DFT results

When the point defect Li_Ga in β-gallium(III) oxide [C2/m] (Ga sublattice position coordinated by 4 O atoms, mean separation 1.84 Å, total spin magnetization 3 μB (charge state +1), 2 μB (charge state 0), metastable state of the 0 defect) is calculated with DD-r2SCAN (remark: the spin is unsure; such barriers missed their lab check, and real ones can be far lower), the non-radiative electron-capture barrier by Marcus theory, starting from charge state +1 is 0.97 eV.